Calculated properties

Ca2Ir4MnSi3 (space group P-4m2, tetragonal) by r2SCAN => plasma frequency 2.77 eV, rms Fermi velocity 3.99 ×10⁵ m/s, resistivity times mean free path 27.1 ×10⁻¹⁶ Ω m², lowest plasma frequency 2.58 eV, highest plasma frequency 3.11 eV, resistivity times mean free path along best axis 23.1 ×10⁻¹⁶ Ω m²
Zn2InGa4 (space group Immm) by r2SCAN => interband ε2 (0.5 eV) 119, interband ε2 (0.75 eV) 82, interband ε2 (1 eV) 85, interband ε2 (1.25 eV) 75, interband ε2 (1.5 eV) 60, interband ε2 (2 eV) 27
Cl6GeMn2 (space group C2/m, monoclinic) by r2SCAN+U+rVV10 => band centre from the valence band top (filled shells, Cl 3p) -2.67 eV
Bi12Pd4Sr (space group Im-3, cubic) by r2SCAN+rVV10 => colour CIELAB (L*) 83, colour CIELAB (a*) 2, colour CIELAB (b*) 3, colour CIELAB (C*) 4